Within DFT-r2SCAN, Y3Ga (space group Immm, No. 71) is found to have an Y 4d partial density of states at the Fermi level per eV per Y atom of 0.89, a Ga 4s partial density of states at the Fermi level per eV per Ga atom of 0.005 and a Ga 4p partial density of states at the Fermi level per eV per Ga atom of 0.35.
Within DFT-r2SCAN, La3RhC4 (space group C2/m, No. 12) is found to have a La 5d partial density of states at the Fermi level per eV per La atom of 0.35, a La 4f partial density of states at the Fermi level per eV per La atom of 0.053, a Rh 4d partial density of states at the Fermi level per eV per Rh atom of 0.10 and a C 2p partial density of states at the Fermi level per eV per C atom of 0.084.
Hf2Zr4Al3N3 (space group C2/c, No. 15) was studied in DFT-r2SCAN, where its Hf 5d partial density of states at the Fermi level per eV per Hf atom equals 0.49, its Zr 4d partial density of states at the Fermi level per eV per Zr atom equals 0.58, its Al 3p partial density of states at the Fermi level per eV per Al atom equals 0.18 and its N 2p partial density of states at the Fermi level per eV per N atom equals 0.054.
Sr2NiAsN (space group P4/mmm, No. 123) was studied in DFT-r2SCAN, where its Sr 4d partial density of states at the Fermi level per eV per Sr atom equals 0.098, its Ni 3d partial density of states at the Fermi level per eV per Ni atom equals 0.63, its As 4s partial density of states at the Fermi level per eV per As atom equals 0.011, its As 4p partial density of states at the Fermi level per eV per As atom equals 0.41 and its N 2p partial density of states at the Fermi level per eV per N atom equals 0.37.
Within DFT-r2SCAN, ordered Ba0.5Ca1.5Ga (space group Cmmm, No. 65) is found to have a Ba 5d partial density of states at the Fermi level per eV per Ba atom of 0.84, a Ca 3d partial density of states at the Fermi level per eV per Ca atom of 0.48, a Ga 4s partial density of states at the Fermi level per eV per Ga atom of 0.015 and a Ga 4p partial density of states at the Fermi level per eV per Ga atom of 0.99.
Y3Mg3RhCuAl (space group P-6) was studied in DFT-r2SCAN, where its Y 4d partial density of states at the Fermi level per eV per Y atom equals 1.43, its Rh 4d partial density of states at the Fermi level per eV per Rh atom equals 0.28, its Cu 3d partial density of states at the Fermi level per eV per Cu atom equals 0.093 and its Al 3p partial density of states at the Fermi level per eV per Al atom equals 0.65.
Within DFT-r2SCAN, La4CoNi3 (space group Pmm2, No. 25) is found to have a La 5d partial density of states at the Fermi level per eV per La atom of 0.78, a La 4f partial density of states at the Fermi level per eV per La atom of 0.076, a Co 3d partial density of states at the Fermi level per eV per Co atom of 0.57 and a Ni 3d partial density of states at the Fermi level per eV per Ni atom of 0.30.
Within DFT-r2SCAN, Zr10Sn3Bi3 (space group P-62m, No. 189) is found to have a Zr 4d partial density of states at the Fermi level per eV per Zr atom of 0.86, a Sn 5s partial density of states at the Fermi level per eV per Sn atom of 0.010, a Sn 5p partial density of states at the Fermi level per eV per Sn atom of 0.074, a Bi 6s partial density of states at the Fermi level per eV per Bi atom of 0.010 and a Bi 6p partial density of states at the Fermi level per eV per Bi atom of 0.057.
Within DFT-r2SCAN, Hf2IrGe (space group P21/m) is found to have a Hf 5d partial density of states at the Fermi level per eV per Hf atom of 0.84, an Ir 5d partial density of states at the Fermi level per eV per Ir atom of 0.30, a Ge 4s partial density of states at the Fermi level per eV per Ge atom of 0.014 and a Ge 4p partial density of states at the Fermi level per eV per Ge atom of 0.29.
SrAuBi3 (space group Pmn21, No. 31) was studied in r2SCAN+rVV10, where its Sr 4d partial density of states at the Fermi level per eV per Sr atom equals 0.20, its Au 5d partial density of states at the Fermi level per eV per Au atom equals 0.083, its Bi 6s partial density of states at the Fermi level per eV per Bi atom equals 0.024 and its Bi 6p partial density of states at the Fermi level per eV per Bi atom equals 0.38.
Within DFT-r2SCAN, Nb2Ir2Au (space group P4/mbm) is found to have a Nb 4d partial density of states at the Fermi level per eV per Nb atom of 0.89, an Ir 5d partial density of states at the Fermi level per eV per Ir atom of 0.38 and an Au 5d partial density of states at the Fermi level per eV per Au atom of 0.15.
Within DFT-r2SCAN, MnZnB (space group Cmcm, No. 63) is found to have a Mn 3d partial density of states at the Fermi level per eV per Mn atom of 0.63, a Zn 3d partial density of states at the Fermi level per eV per Zn atom of 0.012 and a B 2p partial density of states at the Fermi level per eV per B atom of 0.14.